Computed values

ruthenium [P63/mmc], C-H interstitial pair, supercell of 96 sites, d(C–H) = 2.39 Å, 3 host neighbors in common, CN(C–Ru) = 6, CN(H–Ru) = 6
functional: DFT (r2SCAN)
change in the relaxation volume on pairing: 0.0 Å³
largest displacement of a host atom: 0.12 Å
Bader charge of C: -0.83 e
shortest C-Ru distance: 1.99 Å
Bader charge of H: -0.20 e
shortest H-Ru distance: 1.84 Å

copper [Fm-3m], Al_Cu–W_Cu defect pair, separated by 3.55 Å, their lattice sites by 3.57 Å, 4 host atoms adjacent to both, 108-site supercell
functional: DFT (r2SCAN)
change in the relaxation volume on pairing: 0.1 Å³
largest displacement of a host atom: 0.06 Å
Bader charge of Al: 1.77 e
shortest Al-Cu distance: 2.54 Å
displacement of Al off the lattice site: 0.01 Å
Bader charge of W: 0.56 e

Co [Fm-3m], Ti-N pair (Ti on Co's site and interstitial N), 108-site supercell, 3.08 Å apart, sharing 3 host neighbours, N beside 6 Co
functional: DFT (r2SCAN)
change in the relaxation volume on pairing: -0.4 Å³
largest displacement of a host atom: 0.12 Å
Bader charge of Ti: 1.32 e
shortest Ti-Co distance: 2.51 Å
displacement of Ti off the lattice site: 0.05 Å
Bader charge of N: -1.21 e

nickel monosilicide [Pnma], Pt on one Ni site paired with C displaced from the center of a second, vacant Ni site, structure type: MnP, supercell: 96 sites, pair distance: 3.40 Å, site-to-site distance: 3.85 Å, shared host neighbors: 2, C coordination: 4 Si + 1 Ni
functional: DFT (r2SCAN)
change in the relaxation volume on pairing: 0.0 Å³
largest displacement of a host atom: 0.61 Å
Bader charge of Pt: -1.60 e
shortest Pt-Si distance: 2.38 Å
displacement of Pt off the lattice site: 0.07 Å
Bader charge of C: -2.57 e

nickel monoaluminide [Pm-3m], manganese–oxygen pair, where manganese replaces aluminum and oxygen is displaced from the center of a vacant nickel site,, CsCl structure type, 108-site cell, separated by 3.24 Å (2.48 Å between the unrelaxed lattice sites), 1 common host neighbour(s), O with 4 Al and 1 Ni neighbours
functional: DFT (r2SCAN)
change in the relaxation volume on pairing: 0.0 Å³
largest displacement of a host atom: 0.29 Å
Bader charge of Mn: 0.57 e
shortest Mn-Ni distance: 2.50 Å
displacement of Mn off the lattice site: 0.06 Å
Bader charge of O: -1.71 e

niobium [Im-3m], H-O interstitial pair, supercell of 108 sites, d(H–O) = 2.16 Å, 3 host neighbors in common, CN(H–Nb) = 4, CN(O–Nb) = 6
functional: DFT (r2SCAN)
change in the relaxation volume on pairing: 0.2 Å³
largest displacement of a host atom: 0.41 Å
Bader charge of H: -0.64 e
shortest H-Nb distance: 1.83 Å
Bader charge of O: -1.35 e
shortest O-Nb distance: 2.03 Å

iridium [Fm-3m], Al on one Ir site paired with F displaced from the center of a second, vacant Ir site, 4.23 Å pair in a 108-site cell, parent sites 3.85 Å apart, no host atom common to both first shells, F–Ir coordination number 3
functional: DFT (r2SCAN)
change in the relaxation volume on pairing: 0.2 Å³
largest displacement of a host atom: 0.07 Å
Bader charge of Al: 2.24 e
shortest Al-Ir distance: 2.70 Å
displacement of Al off the lattice site: 0.02 Å
Bader charge of F: -0.65 e